Calculated properties

HISS run on interstitial H near the interfaces of the HfO2/SiO2/Si(110) structure, 2.7 Å into the amorphous SiO2 from interface 3, the second interface of SiO2 with HfO2, bonded to 1 O at charge +1, bonded to 1 Hf at charge -1, Fermi level at the VBM of Si, against H2 molecules (remark: one site in one model; its depth differs with its charge; not checked against measurements) finished: formation energy for a defect charge of +1 = -0.04 eV, formation energy for a defect charge of -1 = 2.45 eV
PBEsol on r2SCAN geometries run on TaSi2 in P6222, Ta migration by the vacancy mechanism, self-diffusion, rich limits set by the pure elements or spontaneous vacancies, ignoring other compounds (remark: the same calculation in r2SCAN missed its lab check; diffusion in real samples may be far faster) finished: E_a for diffusion, equilibrium c_v, Ta-rich = 8.85 eV, E_a for diffusion, equilibrium c_v, Si-rich = 7.11 eV
HSE06 on r2SCAN+rVV10 geometries run on O-deficient, Y-doped monoclinic ZrO2 (P21/c), 6.25% of cation sites holding Y and 1.56% of O sites empty for charge neutrality, epitaxial constraint: polar phase (001), biaxial strain -2%, orientation of lowest energy for this phase, 1 SQS, Zr30Y2O63 (remark: not checked against measurements) finished: energy above the polar Pca2_1 film = -35.3 meV per formula unit
r2SCAN-D4//ωB97X-D3(BJ) run on gas-phase dissociative electron attachment e⁻ + FeCpH(CO) → FeCp(CO)⁻ + H (remark: not checked against measurements) finished: 0 K thermochemical limit for the reaction = 1.53 eV
B2GP-PLYP-D3(BJ)//ωB97X-D3(BJ) run on dissociative ionization of gaseous LaO by electron impact to give La + O⁺ + 2 e⁻ (remark: not checked against measurements; includes a large, rough spin-orbit shift; spin-contaminated; an atom's spin-orbit lowering may be too small) finished: 0 K thermochemical limit for the reaction = 21.49 eV
r2SCAN+rVV10 + harmonic transition-state theory on rescaled rev-vdW-DF2 geometries and vibrations run on outward diffusive transport of H at the mixed Ni–Si termination of NiSi(010), axes b < a < c, 1.7 H atoms/nm², from its most stable site up to 2.15 Å deep to that on the surface, no tunneling (remark: not checked against measurements) finished: rate constant at 200 °C expressed as log₁₀(k/s⁻¹) = 11.9, rate constant at 300 °C expressed as log₁₀(k/s⁻¹) = 12.2, rate constant at 400 °C expressed as log₁₀(k/s⁻¹) = 12.3
ωB97M-V//r2SCAN+rVV10 run on B(NMe2)3 adsorbed on hydroxylated α-Al2O3(0001), with 15.3 bridging OH per nm², coverage 0.73 per nm², intact (remark: not checked against measurements) finished: adsorption energy E_ads (negative = exothermic) = -0.84 eV
PBE0-D3(BJ)//ωB97X-D3(BJ) run on gaseous RuBr2, name: ruthenium dibromide (remark: not checked against measurements) finished: vertical IE = 9.49 eV, vertical electron affinity = 2.55 eV, electron affinity (adiabatic) = 2.61 eV, vertical electron detachment energy of the anion = 2.67 eV
ωB97M-V//ωB97X-D3(BJ) run on gaseous VO(OMe), name: methoxooxovanadium (remark: the singlet is spin-contaminated, so the true gap is probably about twice this) finished: singlet–triplet splitting ΔE_ST (singlet minus triplet, no ZPE) = 0.41 eV
rev-vdW-DF2 on r2SCAN+rVV10 geometries run on one niobium atom on an unsupported 1H-phase WSe2 monolayer with one selenium vacancy on the upper side (remark: not checked against measurements; the top is a crossing of two electronic states; from below, a trap on the path costs more to leave; assumes that the spin changes freely) finished: crossing barrier from the upper face to the lower face, with the landed adatom as initial state = 3.95 eV, E_b(bottom→top) through the sheet, referenced to the landing site = 1.58 eV
DFT (PBEsol) run on W in Im-3m, no. 229, Pt_W at the 1/2⟨111⟩ edge dislocation, slip vector 1/2⟨111⟩ on (110), line sense along ⟨112⟩, one defect per 7.7 Å of dislocation length finished: Pt nearest-neighbour distance at the dislocation core = 2.53 Å, Löwdin atomic charge of Pt at the dislocation core = 0.44 e, separation between the most favourable binding site and the centre of the dislocation core = 1.0 Å, percentage excess in Voronoi volume at its preferred site in the pristine core = -2.8 %
HSE06-D3(BJ)//r2SCAN+rVV10 run on SiOCH, modeled as methylated amorphous SiO2 with 2.8 Si-CH3 and 1.4 OH per nm², bis(ethylcyclopentadienyl)ruthenium adsorbed on a full inhibitor layer of butyl(dimethylamino)dimethylsilane (bound by SiMe2(nBu)(NMe2) + H* → SiC6H15* + C2H7N; 0.7 per nm²), 1.45 nm² supercell (remark: not checked against measurements; one patch of a glass that a learned potential made; the slab may have a lower form) finished: molecular adsorption energy (negative if bound) = -0.78 eV
r2SCAN meta-GGA run on self-trapped holes (a peroxide at charge +2) in amorphous Ga-Zn oxide (Ga:Zn = 1:1), on atoms within a few Å of an O site at the top of the valence band, originally bonded to Zn at 1.86 Å, Ga at 1.97 Å, Zn at 2.01 Å, Zn at 2.01 Å (remark: a learned potential made the glass; not checked against measurements, and a related check on crystals missed; one site in one model; the holes would rather be in the valence band) finished: (2+/0) defect level below the bottom of the conduction band = 1.55 eV, (2+/0) defect level above the top of the valence band = -0.21 eV
r2SCAN+rVV10 run on single Au atom on freestanding 1T-HfSe2 monolayer with one Se vacancy in the top Se layer, landing site for approach from below (remark: the spin state depends on the k-mesh) finished: local magnetic moment on the Au atom from Hirshfeld partitioning = 0.00 μ_B, net spin moment = 1 μ_B
PBE0-D3(BJ) run on gas-phase reaction MgCl → Mg + Cl finished: d_reactant(Mg-Cl), leaving ligand = 2.211 Å, summed Wiberg-Mayer bond order to the departing ligand = 0.33, relaxed force constant of the breaking bond = 173 N/m, Q_Bader(L), L = leaving ligand, reactant geometry = -0.87 e, electronic bond dissociation energy without fragment relaxation = 325 kJ mol⁻¹
DFT (PBEsol) run on S substituting for Al at the metastable form of the coincidence interface of Al-terminated θ-CuAl2(001) with N-terminated WC-type TaN(0001), one impurity atom per 1.08 nm², near-coincidence match of 3:15 surface cells, in-plane rotation 15°, misfit accommodated by straining TaN 0.1% and -3.7% (remark: the same calculation in r2SCAN missed its lab check; an idealized interface, with no sites tried inside the TaN; the clean interface may be only metastable; a lower structure may exist; the fracture surfaces are metastable; the conductor would break within itself first) finished: change in Griffith work of interfacial separation per solute atom (Rice-Wang, negative if embrittling), solute on the CuAl2 fracture surface = -1.52 eV
r2SCAN meta-GGA run on InAs in F-43m, no. 216, substitutional Zn solute on the In site at a coherent (111) twin boundary, rotational twin, charge state -1 (remark: not checked against measurements) finished: dopant segregation energy at the site closest to the fault plane, taken from the side of the polar fault with the lower dopant energy, negative values meaning segregation is favored = 0.021 eV, dopant segregation energy at the most favorable site near the fault, taken from the side of the polar fault with the lower dopant energy, negative values meaning segregation is favored = 0.000 eV
HSE06 + transition-state theory with a kT/h prefactor run on an O vacancy near the interface of amorphous SiO2 on amorphous InGaZnO4, 2.2 Å into the amorphous InGaZnO4 from interface 2, total charge 0, reaction: the O vacancy + H2 → 2 H on its cations (remark: one path at one site in one model; the products have a lower arrangement; not checked against measurements) finished: log10(k_rev/s⁻¹) with zero-point energy correction at 125 °C = -2.3, log10(k_rev/s⁻¹) with zero-point energy correction at 400 °C = 4.2
transition-state theory on HSE06-D3(BJ)//r2SCAN+rVV10 run on otherwise H-covered Si(001)-2×1, reaction H2O(g) → OH* + H* (dissociative adsorption; OH goes to the Si atom and H to the Ge atom) at the two atoms of one dimer (bare Si and bare Ge), 2.36 nm² cell (remark: r2SCAN+rVV10 missed its lab check on barriers) finished: lg(r/s⁻¹) per free surface site, gas → TS, 1 Torr, 400 °C = 4.8, lg(r/s⁻¹) per free surface site, gas → TS, 1 Torr, 600 °C = 4.2, lg(r/s⁻¹) per free surface site, gas → TS, 1 Torr, 800 °C = 3.9, lg(r/s⁻¹) per free surface site, gas → TS, 1 Torr, 1000 °C = 3.8, log10 of the rate constant in s⁻¹ from the adsorbed state at 400 °C = 10.1, log10 of the rate constant in s⁻¹ from the adsorbed state at 600 °C = 10.6
r2SCAN with semicore states run on In-Ga-Zn oxide (amorphous, 2:1:1 metal atomic ratio), In atom (bonded to 6 O at 2.11 to 2.44 Å) (the higher in coupling of 2 such), pristine structure from quench run 4 (remark: such values missed their lab check, which had only other elements; a learned potential made the glass) finished: ¹¹⁵In NQCC (C_Q) = 55 MHz
ωB97M-V//ωB97X-D3(BJ) run on gas-phase dissociative electron attachment e⁻ + ZnEt(NHMe) → ZnEt + NHMe⁻ (remark: not checked against measurements) finished: 0 K thermochemical limit for the reaction = 2.79 eV
r2SCAN+rVV10 run on otherwise H-covered Si(001)-2×1, band of the antisymmetric Si-H stretch of SiH3 bonded to Ge (2 modes per cell) at the reacting site after the step SiH4(g) → SiH3* + H* (at the two atoms of one dimer (bare Si and bare Ge)), 2.4 nm² cell (remark: the product may have lower forms) finished: intensity-weighted harmonic frequency ΣI_iω_i/ΣI_i = 2216 cm⁻¹, anharmonic frequency (Morse estimate) = 2139 cm⁻¹, harmonic frequency with H replaced by D = 1601 cm⁻¹
scalar-relativistic MP2 run on Se–Nb pair (neutral atoms, isolated), head-on approach along the lowest potential curve found, at the stated c.m. energy (remark: not checked against measurements) finished: distance of closest approach at 1 eV = 1.744 Å, distance of closest approach at 3 eV = 1.693 Å, distance of closest approach at 10 eV = 1.572 Å, distance of closest approach at 30 eV = 1.386 Å, distance of closest approach at 300 eV = 0.866 Å, distance of closest approach at 1000 eV = 0.624 Å
rev-vdW-DF2 run on IrOCp adsorbed on Ir(211) (remark: some starts fell apart, so it may be short-lived) finished: nearest-neighbor distance from adsorbate Ir to surface Ir = 2.56 Å, minimum bond length from adsorbed-species carbon to surface iridium = 2.21 Å, minimum bond length from adsorbed-species oxygen to surface iridium = 2.03 Å, longest C-C bond length in the adsorbate = 1.49 Å, Ir-C bond length of the adsorbed species = 2.12 Å, Ir-O bond length of the adsorbed species = 1.89 Å